With r²SCAN+rVV10, we obtain for S substituting for Ni at the coincidence interface of NiAl(110) with two sheets of graphene (one solute atom per 1.04 nm², matched at 9:20 surface cells, rotated by 30°, graphene strained by 0.8% and -1.2%) (remark: not checked against measurements; an idealized interface, with no sites tried inside the graphene) a fracture-surface segregation energy of a substitutional solute relative to bulk NiAl, solute on the NiAl side (negative if bound) of -3.50 eV. With r²SCAN, we obtain for Si substituting for Al at the NiAl(110)/Ta-terminated WC-type TaN(0001) coincidence interface (1 solute per 1.51 nm², 13:20 surface unit cell match, twist angle 16.1°, TaN strain 1.5% and -0.6%) (remark: not checked against measurements; an idealized interface, with no sites tried inside the TaN; the host has moments that may be an artifact; the conductor would break within itself first) a fracture-surface segregation energy of a substitutional solute relative to bulk NiAl, solute on the NiAl side (negative if bound) of -0.31 eV. With r²SCAN, we obtain for Al substituting for Ni at the coincidence interface of NiAl(110) with Ru(0001) (one antisite atom per 0.93 nm², matched at 8:15 surface cells, rotated by 30°, Ru strained by -0.2% and -2.2%) (remark: not checked against measurements; an idealized interface, with no sites tried inside the Ru; the conductor would break within itself first) a ΔE$_{seg}$ (free surface) for an antisite atom moving from a bulk NiAl substitutional site onto the NiAl fracture surface, negative if bound of -1.21 eV.